DFT results

r2SCAN molecular dynamics run on ordered In0.5Ga0.5As, knocked-on indium atom, single 18.8 eV PKA trajectory in CuAu-ordered zinc blende, 144-atom cell, T = 0 K, struck atom bonded to 4 As, kicked about 3° off [100] and 56° from the nearest bond, line passing 1.9 Å from the As atom 4.5 Å ahead finished: potential energy increase ΔU with respect to the ideal lattice after 74.69 fs = 8.96 eV, potential energy increase ΔU with respect to the ideal lattice after 113.37 fs = 10.57 eV, potential energy increase ΔU with respect to the ideal lattice after 165.99 fs = 12.75 eV, potential energy increase ΔU with respect to the ideal lattice after 249.26 fs = 13.87 eV, potential energy increase ΔU with respect to the ideal lattice after 376.76 fs = 11.09 eV, potential energy increase ΔU with respect to the ideal lattice after 556.76 fs = 10.12 eV
HSE06 on r2SCAN geometries run on BN, recoiling B atom, hexagonal BN structure, bonded to 3 N, 192-atom cell at 0 K, at r2SCAN+rVV10's lattice, kicked about 3° off [0001], 88° from pointing at a bonded neighbour, on a line that passes 0.2 Å from the N atom 3.2 Å ahead, one trajectory after a recoil of 39.1 eV (remark: not checked against measurements) finished: trajectory's peak potential energy above that of the defect-free crystal = 30.41 eV
HSE06 on r2SCAN geometries run on GaSb (space group F-43m, No. 216), knocked-on antimony atom, E_recoil = 13.1 eV, single run, T = 0 K, N = 144 atoms, CN = 4 (Ga), PKA direction [0.75 0.4 1], 54° off the PKA→Ga bond vector, impact parameter b = 1.4 Å to Sb 4.1 Å ahead (remark: not checked against measurements) finished: trajectory's peak potential energy above that of the defect-free crystal = 12.38 eV
PBEsol on r2SCAN geometries run on Si3N4, knocked-on silicon atom, structure: β-Si3N4, coordination: 4 N, cell: 182 atoms, temperature: 0 K, knock-on direction: approx. 3° off [0001], angle from direction to a bonded neighbor: 31°, impact parameter: 0.1 Å to Si 2.9 Å ahead, recoil energy: 106 eV, one trajectory (remark: not checked against measurements) finished: trajectory's peak potential energy above that of the defect-free crystal = 70.63 eV
r2SCAN molecular dynamics run on MoS2, knocked-on molybdenum atom, 2H stacking, CN = 6 (S), N = 150 atoms, T = 0 K, lattice from r2SCAN+rVV10, recoil tilted ~3° from [-1010], 38° from the vector to a bonded atom, impact parameter b = 1.5 Å for the S 1.9 Å downrange, E_PKA = 42.8 eV, single run finished: potential energy increase ΔU with respect to the ideal lattice after 765.1 fs = 21.85 eV, potential energy increase ΔU with respect to the ideal lattice after 1147.15 fs = 16.44 eV
r2SCAN molecular dynamics run on AlF3, knocked-on fluorine atom, α-AlF3, recoil atom with 2 Al neighbours, 176 atoms, 0 K, launched along [-0.74 -0.26 1 0.58] at 97° to the nearest bonded neighbour, passing 0.1 Å from the F atom 2.9 Å along the track, one 24.8 eV trajectory finished: potential energy increase ΔU with respect to the ideal lattice after 30.03 fs = 10.45 eV, potential energy increase ΔU with respect to the ideal lattice after 44.87 fs = 15.00 eV, potential energy increase ΔU with respect to the ideal lattice after 68.73 fs = 15.26 eV, potential energy increase ΔU with respect to the ideal lattice after 102.62 fs = 15.39 eV, potential energy increase ΔU with respect to the ideal lattice after 152.5 fs = 13.48 eV, potential energy increase ΔU with respect to the ideal lattice after 229.64 fs = 11.47 eV
HSE06 on r2SCAN geometries run on Si2N2O, knocked-on oxygen atom, sinoite phase, lattice parameters c < b < a, knock-on atom bound to 2 Si, supercell of 200 atoms at 0 K, launched with 18.8 eV in the [-0.18 0.26 1] direction, 61° from head-on toward a bonded neighbour, N atom 2.5 Å ahead and 1.3 Å off the launch line, single run (remark: not checked against measurements) finished: trajectory's peak potential energy above that of the defect-free crystal = 16.26 eV
RPBE on r2SCAN geometries run on AlAs (space group F-43m, No. 216), knocked-on aluminum atom, primary knock-on atom with 4 bonds to As, given 11.9 eV of kinetic energy roughly 3° from [110], 38° from head-on with a bonded neighbor, aimed 0.2 Å wide of the Al atom 4.0 Å ahead, one 144-atom simulation at 0 K (remark: not checked against measurements) finished: trajectory's peak potential energy above that of the defect-free crystal = 9.34 eV